DFT results

We ran r2SCAN+rVV10 on SF6 on hydroxylated wz-ZnO(10-10) (3.0 terminal OH, 3.0 bridging OH, 3.0 H2O per nm²) (molecular adsorption, coverage 0.75 nm⁻²) and found that its smallest interatomic distance between non-bonded adsorbate F and surface Zn atoms is 3.19 Å and its maximum change in S–F bond length upon adsorption is -0.005 Å.